Computed values

4H-silicon carbide [P6<sub>3</sub>mc], Mn<sub>Si</sub>, in its lowest form at each charge | DD-r2SCAN (remark: not checked against measurements) | relaxation volume ΔV<sub>rel</sub> of the -1 charge state, Fermi energy at the valence band edge: 5.3 Å³ | relaxation volume in charge state -1 with the Fermi level at the conduction band minimum: 4.9 Å³ | change in formation energy per unit tensile biaxial strain in the (001) plane for charge state -1 with the Fermi level at the valence band maximum: -184 meV/% | strain coefficient of the formation energy for uniaxial stress along [100], tension positive, charge state q = -1, E<sub>F</sub> = VBM: -73 meV/%
the gas-phase reaction InH2Ph → InH + C6H6 | PBE0-D3(BJ) | size of the imaginary frequency along the reaction coordinate at the transition state: 1230 1/cm | In-H distance of the breaking bond at the TS: 1.704 angstrom | In-C distance of the breaking bond at the TS: 2.416 angstrom | length of the incipient C-H bond at the first-order saddle point: 1.773 angstrom
ZnMe2 adsorbed on bare Co(0001), coverage 1.19 per nm², reacted: split into ZnCH3 (on Co) and CH3 (on Co), 1 Zn-C bond opened | vdW-DF2 (remark: the same calculation in r2SCAN+rVV10 missed its lab check; other products may be lower) | ΔE<sub>ads</sub>, reactive, from the gas phase (exothermic < 0): -0.88 eV
SiMe3(NMe2) adsorbed on bare monoclinic HfO2(-111), coverage 0.76 per nm², intact | RPA@PBEsol//r2SCAN+rVV10 (remark: not checked against measurements) | adsorption energy (negative if bound): -1.18 eV
wurtzite AlN doped with 4.17% B on the cation sites, (0001) film at +2% biaxial strain, one quasi-random Al46B2N48 cell | r2SCAN+rVV10 | CN_eff(Al): 4.0 | mean bond length at Al sites: 1.905 angstrom | CN_eff(B): 3.9 | mean bond length at B sites: 1.680 angstrom | CN_eff(N): 3.9 | mean bond length at N sites: 1.888 angstrom
a-SiO<sub>2</sub> with an OH site density of 4.1 sites/nm², reaction [CH3O3S]* + HfCl4 → Cl* + [CH3O3S]HfCl3 at a full inhibitor layer of methanesulfonic acid (bound by MeSO3H + OH* → CH3SO3* + H2O; 3.4 per nm²), less one molecule per cell,, 1.45 nm² cell, gas at 10 Pa | transition-state theory on HSE06-D3(BJ)//r2SCAN+rVV10 (remark: not checked against measurements; an unconfirmed saddle; one patch of a glass that a learned potential made; the separated products may be too high; the slab has a lower form; with estimated vibrations) | log10 of the net rate per site in s⁻¹ at 150 °C, for this reaction in the absence of competing ones: -1.8 | log10 of the net rate per site in s⁻¹ at 250 °C, for this reaction in the absence of competing ones: -0.7 | log10 of the net rate per site in s⁻¹ at 350 °C, for this reaction in the absence of competing ones: -0.8
Sn_Ti at the 180° domain wall parallel to (100) in the tetragonal phase of BaTiO<sub>3</sub>, with a and b clamped to SrTiO3, charge 0, defect at (0.5, 0.5, 0.5) of the non-polar parent's cell, one defect per 65 Å² of wall, wall moving held flat | r2SCAN+rVV10 (remark: not checked against measurements; the defect partly reverses its neighbours) | activation energy for the domain wall to step through the defect (easier direction): 0.154 eV | barrier to the wall stepping through the defect in the less favourable direction: 0.154 eV | overall energy barrier for the domain wall to pass the defect, easier direction: 0.329 eV | overall DW propagation barrier across the defect site (harder direction): 0.329 eV
an O vacancy near the interface of amorphous ZrO2 on amorphous SiO2, 0.3 Å into the amorphous ZrO2 from interface 1, total charge 0, reaction: the O vacancy + H2 → 2 H on its cations | DFT-r2SCAN (remark: one path at one site in one model; the H2 is bound to the site; may include a change elsewhere in the stack; the reactants have a lower arrangement; only H's modes are counted; not checked against measurements) | vibrational zero-point term in the forward activation barrier for ¹H: -0.081 eV | ΔE<sub>ZPE</sub>‡ (forward, D): -0.057 eV | ΔZPE‡_rev (H): -0.069 eV | zero-point vibrational energy correction to the reverse activation barrier, deuterium isotope: -0.049 eV | ZPE correction to ΔE<sub>rxn</sub> with ordinary hydrogen (protium): -0.012 eV | zero-point energy correction to the reaction energy, with deuterium: -0.009 eV
MoO<sub>2</sub>F<sub>2</sub> + CH<sub>3</sub>OH → MoO(CH<sub>3</sub>O)(OH)F<sub>2</sub> (addition, gas phase) | CCSD(T)//ωB97X-D3(BJ) (remark: not checked against measurements) | reaction enthalpy ΔH<sub>r</sub> (298 K): -35.2 kJ/mol
gas-phase dissociative ionization e⁻ + NEt → C2H5⁺ + N + 2 e⁻, parent molecule: ethylnitrene | ωB97M-V//ωB97X-D3(BJ) (remark: not checked against measurements) | thermodynamic threshold energy at 0 K: 11.18 eV
gaseous Ge(OH)4, name: tetrahydroxygermane | binary-encounter-Bethe (BEB) theory on Hartree-Fock orbitals with an ωB97M-V threshold (remark: not checked against measurements) | peak electron-impact TICS: 9.46 Å² | electron energy at the peak of the ionisation cross section: 94 eV
gaseous WO2H(OiPr)⁻, doublet, anion of: hydrido(isopropoxo)dioxotungsten | ωB97X-D3(BJ) | distance from the W centre to the nearest ligand O atom: 1.745 angstrom | longest W(center)–O(ligand) distance: 1.980 angstrom | W–H distance (center to ligand): 1.758 angstrom | smallest ∠(H–W–O): 87 degrees | largest hydrogen–tungsten–oxygen bond angle: 111 degrees | min ∠O-W-O: 113 degrees